With HSE06 on r2SCAN geometries, we obtain for a Zn atom (bonded to 5 O; 2.71 Å from the defect) at interstitial H (charge -1; as H on metal; nearest metals Zn at 1.7 Å, Ga at 1.8 Å, Zn at 2.7 Å, Ga at 2.9 Å and Zn at 3.0 Å) in non-crystalline InGaZnO₄ (remark: such values missed their lab check; a learned potential made the glass; usually not the lowest form at this charge; the sign means little, as η is near 1) a QCC C_Q for Zn-67 of -19.0 MHz.